crystal, symmetry, theory, remark, magnetic moment per atom [μ_B/atom]
Ba3IrO6, I4/m, DFT-r2SCAN, the magnetic order is undecided, 0.00